Computed values

the gas-phase reaction Si(NMe2)3(SH) → Si(NMe2)3 + SH was studied in PBE0-D3(BJ) (remark: not checked against measurements), where its bond dissociation enthalpy at 298 K equals 390.0 kJ/mol and its reaction entropy at 298 K and 1 bar equals 170 J/(mol K).

the gas-phase reaction GeMe3(NH2) → GeMe3 + NH2 was studied in ωB97M-V//PBE0-D3(BJ) (remark: not checked against measurements), where its bond dissociation enthalpy at 298 K equals 370.5 kJ/mol, its Gibbs energy of reaction at 298 K and 1 bar equals 324 kJ/mol, its Gibbs energy of reaction at 500 K and 1 bar equals 293 kJ/mol and its Gibbs energy of reaction at 700 K and 1 bar equals 262 kJ/mol.

the gas-phase reaction GaF(OH)2 → Ga(OH)2 + F was studied in CCSD(T)//PBE0-D3(BJ) (remark: not checked against measurements), where its bond dissociation enthalpy at 298 K equals 525.6 kJ/mol.

the gas-phase reaction Si(NMe2)3(NC4H8) → Si(NMe2)3 + NC4H8 (NC4H8: pyrrolidino) was studied in PBE0-D3(BJ) (remark: not checked against measurements), where its bond dissociation enthalpy at 298 K equals 384.8 kJ/mol and its reaction entropy at 298 K and 1 bar equals 212 J/(mol K).

the gas-phase reaction Mo(NtBu)2(OH)2 → Mo(NtBu)2(OH) + OH was studied in ωB97M(2)//PBE0-D3(BJ) (remark: not checked against measurements), where its bond dissociation enthalpy at 298 K equals 431.2 kJ/mol.

the gas-phase reaction BMe2(CH2SiMe3) → BMe2 + CH2SiMe3 was studied in CCSD(T)//PBE0-D3(BJ) (remark: not checked against measurements), where its bond dissociation enthalpy at 298 K equals 438.5 kJ/mol.

Within r2SCAN-D4//PBE0-D3(BJ), the gas-phase reaction COF2 → COF + F is found to have a bond dissociation enthalpy at 298 K of 501.5 kJ/mol.

Within PBE0-D3(BJ), the gas-phase reaction Se(NCO)2 → Se(NCO) + NCO (remark: not checked against measurements) is found to have a bond dissociation enthalpy at 298 K of 249.7 kJ/mol and a reaction entropy at 298 K and 1 bar of 151 J/(mol K).

Within r2SCAN-D4//PBE0-D3(BJ), the gas-phase reaction GaCl2Br → GaClBr + Cl (remark: not checked against measurements) is found to have a bond dissociation enthalpy at 298 K of 392.3 kJ/mol.

Within CCSD(T)//PBE0-D3(BJ), the gas-phase reaction CF2Cl2 → CF2Cl + Cl is found to have a bond dissociation enthalpy at 298 K of 333.9 kJ/mol.

the gas-phase reaction Rh(C5Me5)(chd) → Rh(chd) + C5Me5 (chd: 1,3-cyclohexadiene) was studied in CCSD(T)//PBE0-D3(BJ) (remark: not checked against measurements; a structure keeps a stray imaginary mode), where its bond dissociation enthalpy at 298 K equals 474.5 kJ/mol.

Within ωB97M-V//PBE0-D3(BJ), the gas-phase reaction TaCl(OiPr)4 → Ta(OiPr)4 + Cl is found to have a bond dissociation enthalpy at 298 K of 457.9 kJ/mol, a Gibbs energy of reaction at 298 K and 1 bar of 417 kJ/mol, a Gibbs energy of reaction at 500 K and 1 bar of 388 kJ/mol and a Gibbs energy of reaction at 700 K and 1 bar of 360 kJ/mol.

the gas-phase reaction CHF3 → CF3 + H was studied in CCSD(T)//PBE0-D3(BJ), where its bond dissociation enthalpy at 298 K equals 446.9 kJ/mol.

the gas-phase reaction GeCl4(AsH3) → GeCl4 + AsH3 was studied in PBE0-D3(BJ) (remark: not checked against measurements; a ligand is only loosely held), where its bond dissociation enthalpy at 298 K equals 4.8 kJ/mol and its reaction entropy at 298 K and 1 bar equals 87 J/(mol K).

Within ωB97M-V//PBE0-D3(BJ), the gas-phase reaction Al(OEt)3 → Al(OEt)2 + OEt (remark: not checked against measurements) is found to have a bond dissociation enthalpy at 298 K of 481.3 kJ/mol, a Gibbs energy of reaction at 298 K and 1 bar of 420 kJ/mol, a Gibbs energy of reaction at 500 K and 1 bar of 376 kJ/mol and a Gibbs energy of reaction at 700 K and 1 bar of 331 kJ/mol.

Within ωB97M-V//PBE0-D3(BJ), the gas-phase reaction VI3 → VI2 + I (remark: unsure, as CCSD(T) disagrees) is found to have a bond dissociation enthalpy at 298 K of 170.5 kJ/mol, a Gibbs energy of reaction at 298 K and 1 bar of 136 kJ/mol, a Gibbs energy of reaction at 500 K and 1 bar of 111 kJ/mol and a Gibbs energy of reaction at 700 K and 1 bar of 87 kJ/mol.

the gas-phase reaction SF6 → SF5 + F was studied in ωB97M-V//PBE0-D3(BJ) (remark: not checked against measurements), where its bond dissociation enthalpy at 298 K equals 427.4 kJ/mol, its Gibbs energy of reaction at 298 K and 1 bar equals 375 kJ/mol, its Gibbs energy of reaction at 500 K and 1 bar equals 339 kJ/mol and its Gibbs energy of reaction at 700 K and 1 bar equals 303 kJ/mol.

Within r2SCAN-D4//PBE0-D3(BJ), the gas-phase reaction PMe2(SH) → PMe2 + SH (remark: not checked against measurements) is found to have a bond dissociation enthalpy at 298 K of 281.6 kJ/mol.

Within ωB97M-V//PBE0-D3(BJ), the gas-phase reaction ScCl2(OSiMe3) → ScCl2 + OSiMe3 (remark: not checked against measurements; unsure, as CCSD(T) disagrees) is found to have a bond dissociation enthalpy at 298 K of 550.0 kJ/mol, a Gibbs energy of reaction at 298 K and 1 bar of 500 kJ/mol, a Gibbs energy of reaction at 500 K and 1 bar of 464 kJ/mol and a Gibbs energy of reaction at 700 K and 1 bar of 427 kJ/mol.

Within PBE0-D3(BJ), the gas-phase reaction Ca(acac)2 → Ca(acac) + acac (acac: acetylacetonato) (remark: not checked against measurements) is found to have a bond dissociation enthalpy at 298 K of 503.1 kJ/mol and a reaction entropy at 298 K and 1 bar of 202 J/(mol K).

Within ωB97M(2)//PBE0-D3(BJ), the gas-phase reaction Ta(NEt)Et3 → Ta(NEt)Et2 + Et is found to have a bond dissociation enthalpy at 298 K of 311.3 kJ/mol.

Within ωB97M(2)//PBE0-D3(BJ), the gas-phase reaction Ir(acac)(CO)2 → Ir(acac)(CO) + CO (acac: acetylacetonato) (remark: not checked against measurements) is found to have a bond dissociation enthalpy at 298 K of 292.5 kJ/mol.

Within ωB97M-V//PBE0-D3(BJ), the gas-phase reaction InH3(py) → InH3 + pyridine (py: pyridine) (remark: this method missed its lab check) is found to have a bond dissociation enthalpy at 298 K of 80.2 kJ/mol, a Gibbs energy of reaction at 298 K and 1 bar of 38 kJ/mol, a Gibbs energy of reaction at 500 K and 1 bar of 8 kJ/mol and a Gibbs energy of reaction at 700 K and 1 bar of -21 kJ/mol.

Within r2SCAN-D4//PBE0-D3(BJ), the gas-phase reaction VF4 → VF3 + F is found to have a bond dissociation enthalpy at 298 K of 489.7 kJ/mol.